Calculated properties

* hcp cobalt, +1.6% (0001) biaxial strain: DFT (PBEsol) out-of-plane strain normal to (0001) -0.822 %
* ordered SbTe0.5Se0.5 in P3m1, +2% (0001) biaxial strain: PBE+D3(BJ) out-of-plane strain normal to (0001) -2.198 %
* 2H-MoTe2 in P63/mmc, +1% biaxial strain in the (0001) plane: rev-vdW-DF2 out-of-plane strain normal to (0001) -0.519 %
* MoVS2Se2 in P-6m2, +2.4% biaxial strain in the (0001) plane: PBE+D3(BJ) out-of-plane strain normal to (0001) -0.892 %
* C2 N1 Ta6 in P312, -0.75% (0001) biaxial strain: DFT (PBE) out-of-plane strain normal to (0001) 0.601 %
* Ag3 In1 in P-3m1, -2.4% (0001) biaxial strain: r2SCAN meta-GGA out-of-plane strain normal to (0001) 2.086 %
* Cu1 Ni2 Sn1 in P3m1, -4.5% (0001) biaxial strain: DFT (PBE) out-of-plane strain normal to (0001) 4.793 %
* Co1 Rh1 in P3m1, +1.2% (0001) biaxial strain: DFT (PBEsol) out-of-plane strain normal to (0001) -0.764 %